Calculated properties

| compound | case | theory | remark | result |
|---|---|---|---|---|
| amorphous In-Zn oxide (In:Zn = 1:1) | Zn atom (bonded to 4 O; 3.32 Å from the defect) at interstitial H (charge -1; as H on metal; nearest metals Zn at 1.7 Å, In at 1.9 Å, Zn at 2.9 Å, Zn at 3.3 Å and Zn at 3.4 Å) | LAK on r²SCAN geometries | such values missed their lab check; a learned potential made the glass; usually not the lowest form at this charge; includes a lasting rearrangement of the glass | zinc-67 quadrupolar coupling C_Q -18.0 MHz |
| amorphous In-Ga-Zn oxide (In:Ga:Zn = 1:1:4) | Zn atom (bonded to 4 O; 3.37 Å from the defect) at an O vacancy with one H 2.1 Å away (charge -1; as H on metal; the missing O was bonded to 1 Ga and 2 Zn; the metals nearest to the vacant site are Ga at 1.5 Å, Zn at 1.6 Å, Zn at 1.9 Å, Ga at 3.3 Å and Zn at 3.4 Å) | LAK on r²SCAN geometries | such values missed their lab check; a learned potential made the glass; it may ionize in a larger cell; metals trap two of the electrons, and in HSE06 such forms are almost never as stable as charge +1 | zinc-67 quadrupolar coupling C_Q 25.9 MHz |
| amorphous multicomponent oxide with In, Ga and Zn cations in a mole ratio of 1:1:2 | Zn atom (neighbours O at 1.90, 1.99, 2.04 and 2.04 Å; nearest metal Ga at 2.62 Å; 2.44 Å from the defect) at interstitial H (charge +1; as a hydroxyl; nearest metals Zn at 2.4 Å, Zn at 2.6 Å, Zn at 2.8 Å, Ga at 2.9 Å and In at 3.0 Å) | LAK on r²SCAN geometries | such values missed their lab check; a learned potential made the glass; includes a lasting rearrangement of the glass | zinc-67 quadrupolar coupling C_Q -20.8 MHz; EFG tensor asymmetry 0.76 |
| amorphous multicomponent oxide with In, Ga and Zn cations in a mole ratio of 1:4:1 | Zn atom (bonded to 4 O; to 5 O without the defect; 3.76 Å from the defect) at interstitial H (charge -1; as a hydroxyl; nearest metals In at 2.4 Å, Ga at 2.5 Å, Ga at 2.7 Å, In at 2.8 Å and In at 2.8 Å) | HSE06 on r²SCAN geometries | such values missed their lab check; a learned potential made the glass; metals trap two of the electrons, and in HSE06 such forms are almost never as stable as charge +1; includes a lasting rearrangement of the glass | zinc-67 quadrupolar coupling C_Q 13.3 MHz |
| amorphous Ga-Zn oxide (Ga:Zn = 1:5) | Zn atom (bonded to 3 O and 1 H; to 4 O without the defect; 1.80 Å from the defect) at an O vacancy with one H 2.3 Å away (charge -1; as H on metal; the missing O was bonded to 1 Ga and 3 Zn; the metals nearest to the vacant site are Zn at 1.3 Å, Ga at 1.5 Å, Zn at 2.0 Å, Zn at 2.4 Å and Zn at 3.5 Å) | LAK on r²SCAN geometries | such values missed their lab check; a learned potential made the glass; metals trap two of the electrons, and in HSE06 such forms are almost never as stable as charge +1 | zinc-67 quadrupolar coupling C_Q 50.4 MHz |
| a-In-Zn-O (cation ratio In:Zn = 1:3) | Zn atom (bonded to 4 O; 3.36 Å from the defect) at interstitial H (charge -1; as H on metal; nearest metals In at 1.8 Å, Zn at 2.5 Å, Zn at 2.6 Å, Zn at 2.7 Å and Zn at 3.2 Å) | HSE06 on r²SCAN geometries | such values missed their lab check; a learned potential made the glass; usually not the lowest form at this charge | zinc-67 quadrupolar coupling C_Q -16.5 MHz |
| amorphous In-Zn oxide (In:Zn = 1:2) | Zn atom (bonded to 4 O; 3.83 Å from the defect) at an O vacancy holding two H (charge 0; as two H on metals; the missing O was bonded to 2 In and 2 Zn; nearest metals In at 2.1 Å, Zn at 2.2 Å, Zn at 2.4 Å, In at 2.8 Å and Zn at 3.0 Å) | DFT (r2SCAN) | such values missed their lab check; a learned potential made the glass; includes a lasting rearrangement of the glass | zinc-67 quadrupolar coupling C_Q -16.0 MHz; EFG tensor asymmetry 0.88 |
| amorphous multicomponent oxide with In, Ga and Zn cations in a mole ratio of 1:3:6 | Zn atom (neighbours O at 1.92, 2.09 and 2.15 Å; H at 1.62 Å; nearest metal Ga at 2.85 Å; 1.62 Å from the defect) at an O vacancy holding one H (charge -1; as H on metal; the missing O was bonded to 3 In and 1 Zn; nearest metals In at 2.1 Å, Zn at 2.3 Å, In at 2.4 Å, In at 2.4 Å and In at 3.1 Å) | LAK on r²SCAN geometries | such values missed their lab check; a learned potential made the glass; it may ionize in a larger cell; metals trap two of the electrons, and in HSE06 such forms are almost never as stable as charge +1 | zinc-67 quadrupolar coupling C_Q 44.6 MHz; EFG tensor asymmetry 0.72 |
| a-Ga-Zn-O (cation ratio Ga:Zn = 2:1) | Zn atom (bonded to 3 O; 3.89 Å from the defect) at an O vacancy holding two H (charge +2; as one H on metal and a hydroxyl; the missing O was bonded to 2 Ga and 1 Zn; nearest metals Ga at 1.8 Å, Ga at 1.9 Å, Zn at 3.2 Å, Ga at 3.4 Å and Ga at 3.5 Å) | HSE06 on r²SCAN geometries | such values missed their lab check; a learned potential made the glass | zinc-67 quadrupolar coupling C_Q 44.4 MHz |
| a-In-Zn-O (cation ratio In:Zn = 1:5) | Zn atom (bonded to 5 O at 1.98 to 2.23 Å), melt-quench model no. 5, without defects | r²SCAN with semicore states | such values missed their lab check; a learned potential made the glass | zinc-67 quadrupolar coupling C_Q 14.9 MHz |
| amorphous In-Ga-Zn oxide (In:Ga:Zn = 5:1:6) | Zn atom (bonded to 4 O; 3.14 Å from the defect) at an O vacancy holding two H (charge +2; as one H on metal and a hydroxyl; the missing O was bonded to 1 In and 2 Zn; nearest metals Zn at 1.9 Å, Zn at 2.0 Å, In at 2.2 Å, Zn at 2.7 Å and Zn at 3.1 Å) | LAK on r²SCAN geometries | such values missed their lab check; a learned potential made the glass | zinc-67 quadrupolar coupling C_Q 29.8 MHz |
| a-In-Zn-O (cation ratio In:Zn = 2:1) | Zn atom (bonded to 4 O; 2.66 Å from the defect) at an O vacancy holding one H (charge -1; as H on metal; the missing O was bonded to 3 In and 1 Zn; nearest metals In at 1.8 Å, In at 2.3 Å, Zn at 2.7 Å, In at 3.7 Å and In at 3.8 Å) | DFT (r2SCAN) | such values missed their lab check; a learned potential made the glass; it may ionize in a larger cell; metals trap two of the electrons, and in HSE06 such forms are almost never as stable as charge +1 | zinc-67 quadrupolar coupling C_Q 38.2 MHz; EFG tensor asymmetry 0.89 |
| amorphous multicomponent oxide with In, Ga and Zn cations in a mole ratio of 3:2:1 | Zn atom (bonded to 4 O; 3.38 Å from the defect) at interstitial H (charge -1; as H on metal; nearest metals Zn at 1.7 Å, In at 2.0 Å, Ga at 3.0 Å, In at 3.3 Å and Zn at 3.4 Å) | DFT (r2SCAN) | such values missed their lab check; a learned potential made the glass; usually not the lowest form at this charge; includes a lasting rearrangement of the glass | zinc-67 quadrupolar coupling C_Q 14.8 MHz; EFG tensor asymmetry 0.46 |
| amorphous Ga-Zn oxide (Ga:Zn = 1:1) | Zn atom (bonded to 4 O; 3.24 Å from the defect) at interstitial H (charge -1; as a hydroxyl; nearest metals Zn at 2.2 Å, Zn at 2.5 Å, Ga at 2.7 Å, Ga at 2.8 Å and Ga at 3.0 Å) | HSE06 on r²SCAN geometries | such values missed their lab check; a learned potential made the glass; metals trap two of the electrons | zinc-67 quadrupolar coupling C_Q 22.3 MHz |
| a-Ga-Zn-O (cation ratio Ga:Zn = 5:1) | Zn atom (bonded to 4 O at 1.95 to 2.02 Å), melt-quench model no. 8, without defects | LAK on r²SCAN geometries | such values missed their lab check; a learned potential made the glass | zinc-67 quadrupolar coupling C_Q -9.3 MHz |
| amorphous multicomponent oxide with In, Ga and Zn cations in a mole ratio of 2:1:3 | Zn atom (bonded to 4 O; 3.24 Å from the defect) at an O vacancy holding one H (charge -1; as H on metal; the missing O was bonded to 1 In, 1 Ga and 1 Zn; nearest metals Zn at 1.7 Å, Ga at 1.7 Å, In at 2.3 Å, In at 2.8 Å and Zn at 3.2 Å) | LAK on r²SCAN geometries | such values missed their lab check; a learned potential made the glass; it may ionize in a larger cell; metals trap two of the electrons, and in HSE06 such forms are almost never as stable as charge +1 | zinc-67 quadrupolar coupling C_Q 23.5 MHz |
| amorphous Ga-Zn oxide (Ga:Zn = 1:2) | Zn atom (bonded to 5 O; 3.54 Å from the defect) at interstitial H (charge -1; as H on metal; nearest metals Zn at 1.6 Å, Zn at 1.7 Å, Zn at 2.3 Å, Zn at 2.5 Å and Ga at 2.9 Å) | LAK on r²SCAN geometries | such values missed their lab check; a learned potential made the glass; usually not the lowest form at this charge | zinc-67 quadrupolar coupling C_Q -21.8 MHz |
| amorphous InGaZnO4 (cooled at 270 K/ps) | Zn atom (bonded to 4 O; 3.75 Å from the defect) at interstitial H (charge -1; as a hydroxyl; nearest metals Zn at 2.3 Å, Zn at 2.4 Å, In at 3.0 Å, Ga at 3.0 Å and In at 3.0 Å) | LAK on r²SCAN geometries | such values missed their lab check; a learned potential made the glass; metals trap two of the electrons, and in HSE06 such forms are almost never as stable as charge +1 | zinc-67 quadrupolar coupling C_Q -34.1 MHz |
| a-In-Zn-O (cation ratio In:Zn = 5:1) | Zn atom (bonded to 5 O; 3.54 Å from the defect) at an O vacancy holding one H (charge -1; as H on metal; the missing O was bonded to 3 In; nearest metals In at 1.9 Å, In at 2.0 Å, In at 3.4 Å, In at 3.5 Å and Zn at 3.5 Å) | HSE06 on r²SCAN geometries | such values missed their lab check; a learned potential made the glass; it may ionize in a larger cell; metals trap two of the electrons, and in HSE06 such forms are almost never as stable as charge +1 | zinc-67 quadrupolar coupling C_Q -25.7 MHz |